First-principles data

With MS0, we obtain for Nb3V3CoRh [R3, rhombohedral] an atomic volume of 14.7 Å^3/atom.
Calculations on Ni substituting for Fe (site 2 of 3) in Fe2Co3Ge [P-3m1] (1 in 12) with DFT (PBEsol) yield an a-axis lattice constant of 3.968 angstrom, a c lattice constant of 9.765 angstrom, a mean distance between the dopant and its 8 nearest neighbours of 2.494 angstrom and a relative change in volume per atom of -0.544 %.
With DFT (PBEsol), we obtain for Hf2ZnC [P6_3/mmc, hexagonal] an atomic volume of 16.0 Å^3/atom.
Calculations on Zr8C3N2 [C2/m, monoclinic] with PET-OMat-S (machine-learned potential) yield an atomic volume of 15.6 Å^3/atom.
Calculations on a neutral Cu vacancy defect (VCu) in Pt2CuGa [I4/mmm, tetragonal] (supercell size: 32 atoms) with DFT (r2SCAN) yield a DOS within ~0.4 eV of EF of 0.264 states/eV per atom.
Calculations on a neutral Zn-on-Ti antisite defect (ZnTi) (site 1 of 2) in Ti2Ir2Co2ZnAl [P-4m2, tetragonal] (32-atom supercell, referenced to the pure elements) with optPBE-vdW (remark: doubtful: it includes the strain energy of another functional's geometry) yield a formation energy E_f of 1.39 eV.
Calculations on ordered ZnSi0.5Ge0.5P2 [I-4, tetragonal] with DFT (LDA) yield an enthalpy of formation of -0.28 eV per atom.
With PET-OMat-S (machine-learned potential), we obtain for NaCu4S4 [P-3m1, trigonal] an atomic volume of 17.1 Å^3/atom.